Computed values

[RPBE] Mn2Rh2SbIn3 (Pm, no. 6): mean density of states in a window of roughly ±0.4 eV centred on E_F = 0.678 states/eV per atom, largest single-site spin moment (m_max) = 3.319 μ_B